Simulation summary

r²SCAN gives B2 Zr1 in P6/mmm, hexagonal (AlB2 structure, sheared on the (10-10) plane in the [0001] direction, all other stresses zero) a lowest phonon frequency (over a small supercell's wavevectors without the translations, negative if imaginary, at 24.5% shear strain) of 2.33 THz.

rev-vdW-DF2 gives AlHF(ads) → AlF(ads) + H(ads) on NiAl(110) with mixed Al/Ni termination a Al-H distance in the transition state (breaking bond) of 2.44 Å, a magnitude of the transition state's imaginary frequency (rigid slab) of 298 cm-1, a net Bader charge on the adsorbate in the transition state of 0.38 e and a zero-point correction to the forward barrier of -0.04 eV.

r²SCAN with HSE06 band edges gives Cr on In's site in InAl7N8 in Cm (an ordered alloy) (remark: such peaks were too low in GaN; this method missed its lab check on levels) an emission peak if radiative (hole capture at charge 0) of 2.15 eV.

ωB97M-V/C-PCM//B3LYP-D4 predicts that the hydrolytic scission of the Si–N linkage of Si(OH)3-NHSiH3, a molecular model of silicon nitride, facilitated by F⁻ in aqueous medium (reactants plus 3 explicit H2O, etchant conc. 1 M, direct non-adduct route) (remark: this method missed its lab check; the change with temperature is unreliable; ωB97M-V's Si-N barriers are far below those from measured etch rates) has a log10 of the Eyring rate per bond in s⁻¹ (80 °C, 1 mol/L of etchant) of 0.0.

dielectric-dependent range-separated hybrid r²SCAN predicts that substitutional defect Al_W in an unsupported 2H-WSe2 sheet one monolayer thick (remark: such values missed their lab check) has a transition level above valence band (-1/-2) of 2.24 eV, a transition level below conduction band (-1/-2) of 0.33 eV and a transition level relative to the vacuum level (-1/-2) of -3.52 eV.

r²SCAN ΔSCF predicts that an In atom (with a share of the trapped electrons; neighbours O at 2.05, 2.14, 2.18 and 2.20 Å; nearest metal In at 2.78 Å; 4.86 Å from the defect) at interstitial H (charge -1; as a hydroxyl; nearest metals Ga at 2.4 Å, In at 2.5 Å, Ga at 2.6 Å, In at 2.6 Å and In at 2.7 Å) in indium gallium oxide (amorphous, 2 In per 1 Ga) (remark: not checked against measurements; a learned potential made the glass; metals trap two of the electrons, and in HSE06 such forms are almost never as stable as charge +1; without the cell's charged background, about 0.2 eV higher per unit of positive charge) has a core-level In 3d binding-energy shift (relative to its element's mean in the defect-free film) of -0.55 eV.

ωB97M-V//ωB97X-D3(BJ) gives the gas-phase dissociative electron attachment e⁻ + NiCl2(cod) → NiCl2⁻ + cod (cod: 1,5-cyclooctadiene) (remark: not checked against measurements) a thermochemical threshold energy at 0 K of -1.69 eV.

HSE06 ΔSCF on r²SCAN+rVV10 geometries gives a C atom (in C5H7O2; bonded to 3 H and C; one of 2 alike) of reacted acetylacetone (enol) (split into C5H7O2 (on Hf) and H (on O)) on clean (001)-oriented monoclinic HfO2 surface (0.95 nm⁻² coverage) (remark: its lab check passed, but had no case like this; the surface is metastable, as it has a lower form; other products may be lower) a core-level C 1s binding energy (from the vacuum level of the adsorbate-free surface, calibrated to one measured line) of 291.01 eV.

B2GP-PLYP-D3(BJ)//ωB97X-D3(BJ) predicts that F⁻ production by DEA to gas-phase ReF2 with ReF as the neutral fragment (remark: not checked against measurements; a ground state's spin is unsure) has a thermochemical threshold energy at 0 K of 1.94 eV.

ωB97M-V/C-PCM//B3LYP-D4 predicts that the aqueous cleavage of the Si-O bond of Si(NH2)2(OH)-OSiH3 (a cluster model of silicon oxynitride) by acid hydrolysis with H3O⁺ (3 further explicit waters, etchant at 1 mol/L, associative path) (remark: this method missed its lab check; probably overstates the barrier, as another protonated group would leave first) has a Gibbs energy barrier at 25 °C (largest rise from the reactants or any minimum reached first) of 66.3 kJ/mol and a log10 of the Eyring rate per bond in s⁻¹ (25 °C, 1 mol/L of etchant) of 1.2.

r²SCAN+rVV10 gives the reaction GeCl2(g) → GeCl2* (addition to dangling bonds; the Ge atom bridges the two sites) at the two atoms of one dimer (bare Si and bare Si) on otherwise H-passivated Si(001)-2×1 surface (lateral cell area of 2.36 nm²) a length of the new Ge-Si bond in the product (shorter of two) of 2.39 Å and a length of the new Ge-Si bond in the product (longer of two) of 2.39 Å.

rev-vdW-DF2 gives SiBrI2/NbSi2(10-12) (Si-terminated) (remark: this method missed its lab check) a formation energy (against HBr(g), SiH4(g), HI(g) and H2(g)) of -3.59 eV.

transition-state theory on rev-vdW-DF2//r²SCAN+rVV10 (no better than guessing on published processes) gives the initial uptake of Mo(C6H6)2 after the inhibitor acetylacetone (enol) (100 Pa; a full layer wherever it stays) on bare TiN(100) versus amorphous SiO2 with 4.1 OH per nm² (precursor at 10 Pa) (remark: this method missed its lab check on sticking probabilities; first steps on ideal surfaces, not a film's selectivity; one patch of a glass that a learned potential made; the limits are for a further step that takes 1 s or no time; the slab has a lower form; this approach missed its lab check on selectivity; uptake on SiO2 may be too low; uptake on TiN(100) is rough) a lower limit of log10 of the uptake rate on TiN(100) over that on SiO2 (150 °C) of -42.5, a lower limit of log10 of the uptake rate on TiN(100) over that on SiO2 (250 °C) of -34.3, a lower limit of log10 of the uptake rate on TiN(100) over that on SiO2 (350 °C) of -28.7, a upper limit of log10 of the uptake rate on TiN(100) over that on SiO2 (150 °C) of -39.1, a upper limit of log10 of the uptake rate on TiN(100) over that on SiO2 (250 °C) of -28.9 and a upper limit of log10 of the uptake rate on TiN(100) over that on SiO2 (350 °C) of -22.0.

r²SCAN+rVV10 gives Ru_2 on NH-terminated TiN(111), NH filling every site of the next N layer (remark: an idealized termination; this method missed its lab check; reactions weren't searched for, so a lower one may exist) an energy of a form that breaks surface bonds, relative to the lowest intact form of -1.79 eV.

scalar-relativistic r²SCAN predicts that a neutral Li atom interacting with a neutral Hg atom in vacuum (most stable electronic state found) has an energy of the next electron configuration found above the lowest (0.4 Å apart) of 0.33 eV, an energy of the next electron configuration found above the lowest (0.45 Å apart) of 0.46 eV, an energy of the next electron configuration found above the lowest (0.5 Å apart) of 0.49 eV, an energy of the next electron configuration found above the lowest (0.6 Å apart) of 0.48 eV, an energy of the next electron configuration found above the lowest (0.7 Å apart) of 0.54 eV and an energy of the next electron configuration found above the lowest (0.8 Å apart) of 0.78 eV.

ωB97M-V//ωB97X-D3(BJ) predicts that gaseous ReH4 (name: rhenium tetrahydride) has an electronic energy of the quartet relative to the doublet of 0.21 eV.

RPBE on rescaled r²SCAN geometries gives an unsupported (001) film with a thickness of 0.64 nm, made of Si2 Ti1 in Fddd, orthorhombic (a < b < c setting, 3 atomic planes, ordered F adatoms on the top face, coverage 5.1 nm⁻²) (remark: functionals differ widely on its moments) a largest atomic magnetic moment of 0.00 μB.

LC-ωPBE gives three-coordinated Si defect (2 × Si, 1 × O neighbors) near the interface of Si(001) with a SiO2/HfO2 stack, SiO2 next to the Si (0.5 Å into the Si from interface 4, the lower (001) face of Si against SiO2, total charge 0, reaction: Si• + H2 → Si-H + H) (remark: one path at one site in one model; the released atom ends up bonded, not free; the same calculation in HSE06 missed its lab check) a forward barrier of 1.00 eV.

r²SCAN predicts that the asymmetric 48.2° grain boundary (5 -7 1)/(-1 -1 1) (Σ15) in L12 Al3Li (remark: not checked against measurements) has a grain boundary energy of 0.55 J/m².

RPBE//r²SCAN+rVV10 gives the reaction O-GaMe2* + O → O-GaMe(CH2)* + OH (hydrogen abstraction by a radical; following O-H* + GaMe3 → O-GaMe2* + CH4; the grafted Ga is bonded to one O and one OH of the surface) on low-cristobalite SiO2(101) carrying 4.9 single (Q³) SiOH groups per 100 Å² (lateral cell size 1.63 nm²) (remark: not checked against measurements; no other adsorption site was searched) an adsorption energy before reaction (negative if bound) of -0.29 eV.

RPBE ΔSCF on r²SCAN+rVV10 geometries predicts that a surface Mo atom (bonded to O and 10 Mo, and to N of the adsorbate; 1.1 Å below the adsorbate-free surface's top heavy atom; one of 2 alike) beside intact adsorbed N2H4 on half-monolayer (2×1) phase of O in triply coordinated sites on Mo(110) (0.89 nm⁻² coverage) has a core-level Mo 3d5/2 binding energy (from the Fermi level, calibrated to one measured line) of 227.99 eV and a core-level Mo 3d5/2 binding-energy shift (relative to the substrate's own line) of 0.10 eV.

r²SCAN predicts that an In atom (with a share of the trapped electrons; neighbours O at 2.12, 2.17, 2.20 and 2.57 Å; nearest metal Ga at 2.95 Å; 1.68 Å from the defect) at an O vacancy (charge 0; the missing O was bonded to 1 In, 1 Ga and 1 Zn; nearest metals In at 1.7 Å, Ga at 1.7 Å, Zn at 2.4 Å, Ga at 3.0 Å and Zn at 3.7 Å) in amorphous InGaZnO4 of low density (4.75 g/cm³) (remark: such values missed their lab check, which had only other elements; a learned potential made the glass) has a quadrupole coupling C_Q of ¹¹⁵In of -248 MHz and a field-gradient asymmetry η of 0.35.

PBEsol + Boltzmann transport with a constant mean free path gives In2 Li1 Ru1 in Fm-3m, cubic (r²SCAN geometry) (remark: not checked against measurements) a transverse orbital magnetoresistance Δρ/ρ (averaged over three axes, with field times mean free path at 100 T nm) of 0.40 %, a transverse orbital magnetoresistance Δρ/ρ (averaged over three axes, with field times mean free path at 1000 T nm) of 16 %, a longitudinal orbital magnetoresistance Δρ/ρ (averaged over three axes, with field times mean free path at 100 T nm) of 0.23 % and a longitudinal orbital magnetoresistance Δρ/ρ (averaged over three axes, with field times mean free path at 1000 T nm) of 7.9 %.

r²SCAN+rVV10 predicts that Cu/Cu(100), single adatom at a close-packed step with alternating Cu and Ag edge atoms (remark: this method missed its lab check on metal adatoms; the added element's arrangement is assumed; one such structure, met by chance) has an adsorption energy from the free atom, once it has entered or rearranged the surface of -4.086 eV.